First-principles data

Within ωB97M-V//ωB97X-D3(BJ), gaseous CF3CHI (remark: not checked against measurements) is found to have an adiabatic ionization energy of 8.88 eV. Within B2GP-PLYP-D3(BJ)//ωB97X-D3(BJ), gaseous CClI3 (name: chlorotriiodomethane) (remark: not checked against measurements) is found to have an adiabatic ionization energy (the cation is rearranged) of 8.98 eV, a vertical electron affinity of 1.34 eV, an adiabatic electron affinity of 1.89 eV and an anion vertical detachment energy of 2.61 eV.